DFT results

DFT-PBEsol gives scandium trialuminide (space group Pm-3m, No. 221) (L12 structure, in biaxial tension in (111), equal strains in the plane, free along its normal) (remark: past the first instability in r2SCAN) an average biaxial true stress at 24% equibiaxial strain of 13.9 GPa and an average biaxial true stress at 26% equibiaxial strain of 13.2 GPa. DFT-r2SCAN predicts that niobium mononitride (space group Fm-3m, No. 225) (in biaxial tension in (110), equal strains in the plane, free along its normal) (remark: in r2SCAN the structure is unstable, or nearly so, even before it's strained) has an average biaxial true stress at 20% equibiaxial strain of 52.7 GPa, an average biaxial true stress at 22% equibiaxial strain of 55.5 GPa, an average biaxial true stress at 24% equibiaxial strain of 57.6 GPa, an average biaxial true stress at 26% equibiaxial strain of 58.5 GPa, an average biaxial true stress at 28% equibiaxial strain of 58.3 GPa and an average biaxial true stress at 30% equibiaxial strain of 57.9 GPa.